{"formula": "substitutional Br at a lattice site 2.3 Å below the stepped Mo(321) surface", "xc": "r2SCAN+rVV10 on rescaled rev-vdW-DF2 geometries", "remark": "the same calculation in rev-vdW-DF2 missed its lab check on pure metals", "substitution energy (Br taken from gaseous HBr minus ½ H2, Mo returned to solid Mo) [eV]": 4.21, "segregation energy (from the like site 4.0 Å deep, negative if this site is favored) [eV]": 0.20}
{"formula": "Si-terminated CoSi2(111) with one Co atom 0.7 Å below the surface replaced by Mo", "xc": "r2SCAN+rVV10 on rescaled rev-vdW-DF2 geometries", "remark": "the same calculation in rev-vdW-DF2 missed its lab check on pure metals; the thin clean slab is slightly more stable with its upper planes slid", "substitution energy (Mo taken from solid Mo, Co returned to ferromagnetic solid Co) [eV]": 1.52}
{"formula": "Ni in place of one Co atom 0.2 Å below the Al/Co-terminated CoAl(110) surface", "xc": "r2SCAN+rVV10 on rescaled rev-vdW-DF2 geometries", "remark": "the same calculation in rev-vdW-DF2 missed its lab check on pure metals; the slab may have a lower magnetic state", "substitution energy (Ni taken from ferromagnetic solid Ni, Co returned to ferromagnetic solid Co) [eV]": -0.70, "segregation energy (from the like site 4.1 Å deep, negative if this site is favored) [eV]": -0.58}
{"formula": "substitutional Ag at a top-layer Si site of the Si-terminated PtSi(011) surface", "case": "lattice parameters b < a < c", "xc": "RPBE on rescaled rev-vdW-DF2 geometries", "remark": "the same calculation in rev-vdW-DF2 missed its lab check on pure metals; run without spin, though it may be magnetic", "substitution energy (Ag taken from solid Ag, Si returned to solid Si) [eV]": 0.41, "segregation energy (from the like site 5.1 Å deep, negative if this site is favored) [eV]": -0.80}
{"formula": "Al substituting for Ta in amorphous TaB2", "case": "averaged over sites", "xc": "r2SCAN", "remark": "not checked against measurements; a learned potential made the glass", "substitution energy (against bulk Al and bulk Ta) [eV]": 1.68}
{"formula": "Si substituting for one Al atom at a depth of 5.7 Å in Al-terminated NiAl(100)", "xc": "rev-vdW-DF2", "remark": "this method missed its lab check on pure metals; the clean slab may be magnetic", "substitution energy (Si taken from solid Si, Al returned to solid Al) [eV]": 0.40}
{"formula": "single nickel solute atom on a substitutional site 2.2 Å below the (111) surface of rhodium", "xc": "rev-vdW-DF2", "remark": "this method missed its lab check on pure metals", "substitution energy (Ni taken from ferromagnetic solid Ni, Rh returned to solid Rh) [eV]": 0.16, "segregation energy (from the like site 4.3 Å deep, negative if this site is favored) [eV]": -0.12}
{"formula": "C54-TiSi2(111) slab with one Rh atom substituted at the Ti site 1.8 Å below its Si-terminated surface", "case": "crystal axes a, b, c in order of increasing length", "xc": "BEEF-vdW on rescaled rev-vdW-DF2 geometries", "remark": "the same calculation in rev-vdW-DF2 missed its lab check on pure metals; the clean surface is partly reconstructed", "substitution energy (Rh taken from solid Rh, Ti returned to solid Ti) [eV]": 0.57, "segregation energy (from the like site 4.7 Å deep, negative if this site is favored) [eV]": -0.18}
{"formula": "Mg substituting for one Al atom at a depth of 5.3 Å in Al-terminated Al3Ta(110)", "xc": "rev-vdW-DF2", "remark": "this method missed its lab check on pure metals", "substitution energy (Mg taken from solid Mg, Al returned to solid Al) [eV]": 0.95}
{"formula": "Sb substituting for one Si atom at a depth of 0.6 Å in Co/Si-terminated CoSi(100)", "case": "Sb displaced from the lattice site after relaxation", "xc": "r2SCAN+rVV10 on rescaled rev-vdW-DF2 geometries", "remark": "the same calculation in rev-vdW-DF2 missed its lab check on pure metals; the slab may have a lower magnetic state; the clean slab may be magnetic", "substitution energy (Sb taken from gaseous SbH3 minus 3/2 H2, Si returned to solid Si) [eV]": -0.67}
{"formula": "Si-terminated IrSi(011) with one Ir atom 0.6 Å below the surface replaced by O", "case": "cell edges b₀ < a₀ < c₀, O sits off the site in the optimized structure", "xc": "rev-vdW-DF2", "remark": "this method missed its lab check on pure metals", "substitution energy (O taken from gaseous H2O minus H2, Ir returned to solid Ir) [eV]": 0.44, "segregation energy (from the like site 3.5 Å deep, negative if this site is favored) [eV]": -1.35}
{"formula": "substitutional Zn at a top-layer Si site of the Si-terminated TaSi2(10-12) surface", "xc": "RPBE on rescaled rev-vdW-DF2 geometries", "remark": "the same calculation in rev-vdW-DF2 missed its lab check on pure metals", "substitution energy (Zn taken from solid Zn, Si returned to solid Si) [eV]": 1.04, "segregation energy (from the like site 4.2 Å deep, negative if this site is favored) [eV]": -0.01}
{"formula": "N-doped ferromagnetic Co(0001) (one Co site substituted, 1.9 Å below the surface)", "case": "N displaced from the lattice site after relaxation", "xc": "RPBE on rescaled rev-vdW-DF2 geometries", "remark": "the same calculation in rev-vdW-DF2 missed its lab check on pure metals", "substitution energy (N taken from gaseous NH3 minus 3/2 H2, Co returned to ferromagnetic solid Co) [eV]": 3.10, "segregation energy (from the like site 4.0 Å deep, negative if this site is favored) [eV]": 0.04}
{"formula": "single O-for-W substitution 3.1 Å under the terminating Si plane of tetragonal WSi2(112)", "case": "O displaced from the lattice site after relaxation", "xc": "rev-vdW-DF2", "remark": "this method missed its lab check on pure metals", "substitution energy (O taken from gaseous H2O minus H2, W returned to solid W) [eV]": 2.30, "segregation energy (from the like site 5.1 Å deep, negative if this site is favored) [eV]": -0.76}
{"formula": "single silver solute atom on a substitutional site 1.2 Å below the (110) surface of copper", "xc": "BEEF-vdW on rescaled rev-vdW-DF2 geometries", "remark": "the same calculation in rev-vdW-DF2 missed its lab check on pure metals", "substitution energy (Ag taken from solid Ag, Cu returned to solid Cu) [eV]": 0.28, "segregation energy (from the like site 3.7 Å deep, negative if this site is favored) [eV]": -0.17}
{"formula": "Ru in place of one Mo atom 4.6 Å below the Si-terminated hexagonal MoSi2(10-11) surface", "xc": "rev-vdW-DF2", "remark": "this method missed its lab check on pure metals", "substitution energy (Ru taken from solid Ru, Mo returned to solid Mo) [eV]": 0.20}
{"formula": "Al-terminated Al3Ti(110) with one Ti atom 1.3 Å below the surface replaced by W", "xc": "r2SCAN+rVV10 on rescaled rev-vdW-DF2 geometries", "remark": "the same calculation in rev-vdW-DF2 missed its lab check on pure metals", "substitution energy (W taken from solid W, Ti returned to solid Ti) [eV]": 0.60, "segregation energy (from the like site 4.0 Å deep, negative if this site is favored) [eV]": -0.08}
{"formula": "Re substituting for Ta in amorphous Ta2N", "case": "averaged over sites", "xc": "PBEsol on r2SCAN geometries", "remark": "not checked against measurements; a learned potential made the glass", "substitution energy (against bulk Re and bulk Ta) [eV]": 1.37}
{"formula": "Mo substituting for one Si atom at a depth of 4.1 Å in Si-terminated NbSi2(10-12)", "xc": "RPBE on rescaled rev-vdW-DF2 geometries", "remark": "the same calculation in rev-vdW-DF2 missed its lab check on pure metals", "substitution energy (Mo taken from solid Mo, Si returned to solid Si) [eV]": 2.15}
{"formula": "NiSi(111) slab with one W atom substituted at the Ni site 1.7 Å below its Ni/Si-terminated surface", "case": "lattice parameters b < a < c", "xc": "RPBE on rescaled rev-vdW-DF2 geometries", "remark": "the same calculation in rev-vdW-DF2 missed its lab check on pure metals", "substitution energy (W taken from solid W, Ni returned to ferromagnetic solid Ni) [eV]": 1.70, "segregation energy (from the like site 4.0 Å deep, negative if this site is favored) [eV]": -0.08}
{"formula": "P in place of one Ti atom 2.2 Å below the Ti(0001) surface", "xc": "RPBE on rescaled rev-vdW-DF2 geometries", "remark": "the same calculation in rev-vdW-DF2 missed its lab check on pure metals; magnetic, but relaxed without spin; run without spin, though it may be magnetic", "substitution energy (P taken from gaseous PH3 minus 3/2 H2, Ti returned to solid Ti) [eV]": -1.47, "segregation energy (from the like site 4.5 Å deep, negative if this site is favored) [eV]": 0.15}
{"formula": "substitutional W at a top-layer Ru site of Al/Ru-terminated RuAl(110)", "xc": "RPBE on rescaled rev-vdW-DF2 geometries", "remark": "the same calculation in rev-vdW-DF2 missed its lab check on pure metals", "substitution energy (W taken from solid W, Ru returned to solid Ru) [eV]": 0.98, "segregation energy (from the like site 4.2 Å deep, negative if this site is favored) [eV]": -0.28}
{"formula": "single bromine solute atom on a substitutional site 4.6 Å below the (111) surface of platinum", "xc": "RPBE on rescaled rev-vdW-DF2 geometries", "remark": "the same calculation in rev-vdW-DF2 missed its lab check on pure metals", "substitution energy (Br taken from gaseous HBr minus ½ H2, Pt returned to solid Pt) [eV]": 3.47}
{"formula": "Li substituting for Ti in amorphous Ti42C17N41", "case": "averaged over sites", "xc": "r2SCAN", "remark": "not checked against measurements; a learned potential made the glass", "substitution energy (against bulk Li and bulk Ti) [eV]": 2.14}
{"formula": "substitutional Ag (Ru site, 4.2 Å deep) in Ru/Si-terminated RuSi(110) (CsCl prototype)", "xc": "rev-vdW-DF2", "remark": "this method missed its lab check on pure metals; run without spin, though it may be magnetic", "substitution energy (Ag taken from solid Ag, Ru returned to solid Ru) [eV]": 3.02}
{"formula": "single zirconium solute atom on a substitutional site 2.1 Å below the (0001) surface of ruthenium", "xc": "RPBE on rescaled rev-vdW-DF2 geometries", "remark": "the same calculation in rev-vdW-DF2 missed its lab check on pure metals", "substitution energy (Zr taken from solid Zr, Ru returned to solid Ru) [eV]": -0.68, "segregation energy (from the like site 4.2 Å deep, negative if this site is favored) [eV]": -0.45}
{"formula": "N in place of one Ta atom 4.6 Å below the Ta(110) surface", "case": "N relaxes off the site", "xc": "r2SCAN+rVV10 on rescaled rev-vdW-DF2 geometries", "remark": "the same calculation in rev-vdW-DF2 missed its lab check on pure metals", "substitution energy (N taken from gaseous NH3 minus 3/2 H2, Ta returned to solid Ta) [eV]": 0.72}
{"formula": "substitutional Al at a lattice site 4.6 Å below the stepped Ir(211) surface", "xc": "rev-vdW-DF2", "remark": "this method missed its lab check on pure metals", "substitution energy (Al taken from solid Al, Ir returned to solid Ir) [eV]": -1.27}
{"formula": "Pt in place of one Al atom in the top plane of the Al/Rh-terminated RhAl(110) surface", "xc": "BEEF-vdW on rescaled rev-vdW-DF2 geometries", "remark": "the same calculation in rev-vdW-DF2 missed its lab check on pure metals", "substitution energy (Pt taken from solid Pt, Al returned to solid Al) [eV]": 1.72, "segregation energy (from the like site 4.3 Å deep, negative if this site is favored) [eV]": -0.90}
{"formula": "Bi substituting for Ta in amorphous TaN", "case": "averaged over sites", "xc": "r2SCAN", "remark": "not checked against measurements; a learned potential made the glass", "substitution energy (against bulk Bi and bulk Ta) [eV]": 4.92}
{"formula": "Ru substituting for Zr in amorphous Cu50Zr50", "case": "averaged over sites", "xc": "RPBE on r2SCAN geometries", "remark": "not checked against measurements; a learned potential made the glass; only 1 site gave a value", "substitution energy (against bulk Ru and bulk Zr) [eV]": 0.11}
{"formula": "B in place of one Sc atom 4.9 Å below the Al/Sc-terminated Al3Sc(111) surface", "case": "B relaxes off the site", "xc": "BEEF-vdW on rescaled rev-vdW-DF2 geometries", "remark": "the same calculation in rev-vdW-DF2 missed its lab check on pure metals", "substitution energy (B taken from gaseous BH3 minus 3/2 H2, Sc returned to solid Sc) [eV]": 3.00}